formula  symmetry  method  density of electronic states g(E) within roughly 0.4 eV on either side of the Fermi level [states/eV per atom]
rhombohedral Cd3HgSb4As4  #160  r2SCAN-L  0.357